DFT results

Crystal & Space group & Functional & Result \\
\hline
intermetallic Sr3Pd7Al2 & R-3m & r²SCAN & interband ε2 (3 eV) 9.0; interband ε2 (5 eV) 4.7 \\
Sr2Ti6O11N2 & Cm & HSE06 & calculated least direct gap 3.44 eV; calculated band gap with spin-orbit coupling 3.16 eV \\